Simulation summary

- amorphous InGaZnO₄ cooled from the melt at 3 K/ps, O atom (bonded to 2 In and 1 Ga; to 2 In and 2 Ga without the defect; 2.53 Å from the defect) at an O vacancy holding one H (charge -1; as H on metal; the missing O was bonded to 3 Ga; nearest metals Ga at 1.9 Å, Ga at 2.4 Å, Ga at 2.5 Å, Ga at 2.7 Å and Zn at 3.4 Å): HSE06 on r²SCAN geometries (remark: such values missed their lab check; a learned potential made the glass; it may ionize in a larger cell; metals trap two of the electrons, and in HSE06 such forms are almost never as stable as charge +1) ¹⁷O C_Q 4.24 MHz
- a-InZnO (In:Zn = 1:1), O atom (bonded to 2 In and 2 Zn; 2.98 Å from the defect) at an O vacancy (charge +2; the missing O was bonded to 2 In and 1 Zn; nearest metals In at 2.0 Å, In at 2.1 Å, Zn at 2.8 Å, Zn at 3.3 Å and Zn at 3.5 Å): DFT-r2SCAN (remark: such values missed their lab check; a learned potential made the glass) ¹⁷O C_Q -2.15 MHz, quadrupolar asymmetry parameter ηQ 0.09
- amorphous In-Ga-Zn oxide (In:Ga:Zn = 1:1:2), O atom (bonded to 1 In and 2 Ga; 1.74 Å from the defect) at interstitial H (charge +1; as a hydroxyl; nearest metals Zn at 2.3 Å, Zn at 2.5 Å, Ga at 2.5 Å, In at 2.9 Å and Ga at 3.0 Å): HSE06 on r²SCAN geometries (remark: such values missed their lab check; a learned potential made the glass) ¹⁷O C_Q -3.97 MHz
- amorphous mixed oxide of indium, gallium and zinc in the atomic proportions 1:2:1, O atom (bonded to 1 In, 1 Ga and 1 Zn at 1.84 to 2.10 Å), defect-free, melt-quenched sample 3: DFT-r2SCAN (remark: such values missed their lab check; a learned potential made the glass) ¹⁷O C_Q 5.47 MHz, quadrupolar asymmetry parameter ηQ 0.40
- a-InZnO (In:Zn = 1:5), O atom (bonded to 4 Zn; 3.84 Å from the defect) at interstitial H (charge -1; as H on metal; nearest metals Zn at 1.6 Å, Zn at 1.9 Å, Zn at 2.4 Å, Zn at 2.4 Å and Zn at 2.9 Å): LAK on r²SCAN geometries (remark: such values missed their lab check; a learned potential made the glass; usually not the lowest form at this charge; the sign means little, as η is near 1) ¹⁷O C_Q 2.04 MHz
- Ga₂O₃ with an amorphous structure, O atom (bonded to 3 Ga; 2.63 Å from the defect) at an O vacancy holding one H (charge -1; as H on metal; the missing O was bonded to 3 Ga; nearest metals Ga at 1.7 Å, Ga at 1.9 Å, Ga at 2.2 Å, Ga at 2.7 Å and Ga at 3.2 Å): LAK on r²SCAN geometries (remark: such values missed their lab check; a learned potential made the glass; metals trap two of the electrons, and in HSE06 such forms are almost never as stable as charge +1) ¹⁷O C_Q 6.40 MHz
- amorphous mixed oxide of indium, gallium and zinc in the atomic proportions 5:1:6, O atom (bonded to 2 In and 2 Zn; 3.42 Å from the defect) at an O vacancy holding one H (charge -1; as H on metal; the missing O was bonded to 2 In and 2 Zn; nearest metals In at 1.6 Å, In at 1.9 Å, In at 2.5 Å, Zn at 2.5 Å and Zn at 2.8 Å): LAK on r²SCAN geometries (remark: such values missed their lab check; a learned potential made the glass; it may ionize in a larger cell; metals trap two of the electrons, and in HSE06 such forms are almost never as stable as charge +1; includes a lasting rearrangement of the glass) ¹⁷O C_Q 3.58 MHz
- amorphous mixed oxide of indium, gallium and zinc in the atomic proportions 3:1:1, O atom (bonded to 2 In and 2 Zn; 2.65 Å from the defect) at an O vacancy (charge 0; the missing O was bonded to 2 In and 1 Zn; nearest metals In at 1.7 Å, Zn at 1.8 Å, In at 1.9 Å, In at 3.3 Å and Zn at 3.3 Å): DFT-r2SCAN (remark: such values missed their lab check; a learned potential made the glass; it may ionize in a larger cell; includes a lasting rearrangement of the glass) ¹⁷O C_Q -2.80 MHz, quadrupolar asymmetry parameter ηQ 0.69
- a-InGaO (In:Ga = 3:1), O atom (bonded to 4 In; 3.84 Å from the defect) at interstitial H (charge -1; as a hydroxyl; nearest metals In at 2.4 Å, In at 2.5 Å, In at 2.6 Å, Ga at 2.9 Å and In at 2.9 Å): HSE06 on r²SCAN geometries (remark: such values missed their lab check; a learned potential made the glass; it may ionize in a larger cell; metals trap two of the electrons, and in HSE06 such forms are almost never as stable as charge +1) ¹⁷O C_Q 1.93 MHz
- amorphous In-Ga-Zn oxide (In:Ga:Zn = 3:1:2), O atom (bonded to 3 Ga and 1 Zn; to 1 In and 2 Ga without the defect; 2.58 Å from the defect) at an O vacancy holding two H (charge 0; as two H on metals; the missing O was bonded to 1 In, 1 Ga and 2 Zn; nearest metals Zn at 1.9 Å, Ga at 1.9 Å, Zn at 2.2 Å, In at 2.8 Å and Ga at 3.4 Å): LAK on r²SCAN geometries (remark: such values missed their lab check; a learned potential made the glass) ¹⁷O C_Q 3.46 MHz
- amorphous mixed oxide of indium, gallium and zinc in the atomic proportions 4:2:3, O atom (bonded to 2 In and 2 Zn at 1.90 to 2.27 Å), defect-free, melt-quenched sample 1: r²SCAN with semicore states (remark: such values missed their lab check; a learned potential made the glass; the sign means little, as η is near 1) ¹⁷O C_Q -1.25 MHz
- amorphous mixed oxide of indium, gallium and zinc in the atomic proportions 2:1:1, O atom (bonded to 3 In; 2.80 Å from the defect) at an O vacancy (charge +2; the missing O was bonded to 3 In and 1 Zn; nearest metals In at 2.4 Å, Zn at 2.5 Å, In at 2.6 Å, In at 2.6 Å and In at 3.4 Å): HSE06 on r²SCAN geometries (remark: such values missed their lab check; a learned potential made the glass) ¹⁷O C_Q 5.64 MHz
- amorphous In2O3, O atom (bonded to 3 In; 3.94 Å from the defect) at interstitial H (charge -1; as H on metal; nearest metals In at 1.9 Å, In at 2.0 Å, In at 2.9 Å, In at 3.1 Å and In at 3.1 Å): DFT-r2SCAN (remark: such values missed their lab check; a learned potential made the glass; usually not the lowest form at this charge) ¹⁷O C_Q 5.24 MHz, quadrupolar asymmetry parameter ηQ 0.69
- amorphous mixed oxide of indium, gallium and zinc in the atomic proportions 10:1:1, O atom (bonded to 4 In at 2.10 to 2.20 Å), defect-free, melt-quenched sample 1: HSE06 on r²SCAN geometries (remark: such values missed their lab check; a learned potential made the glass) ¹⁷O C_Q 2.58 MHz
- a-InGaO (In:Ga = 1:5), O atom (bonded to 1 In and 2 Ga at 1.86 to 2.25 Å), defect-free, melt-quenched sample 1: DFT-r2SCAN (remark: such values missed their lab check; a learned potential made the glass) ¹⁷O C_Q 4.00 MHz, quadrupolar asymmetry parameter ηQ 0.61
- a-InZnO (In:Zn = 1:3), O atom (bonded to 1 In and 3 Zn; to 2 In and 2 Zn without the defect; 2.03 Å from the defect) at an O vacancy holding one H (charge -1; as H on metal; the missing O was bonded to 1 In and 3 Zn; nearest metals Zn at 1.5 Å, Zn at 2.0 Å, Zn at 2.1 Å, In at 2.1 Å and In at 3.5 Å): LAK on r²SCAN geometries (remark: such values missed their lab check; a learned potential made the glass; it may ionize in a larger cell; metals trap two of the electrons, and in HSE06 such forms are almost never as stable as charge +1) ¹⁷O C_Q -0.81 MHz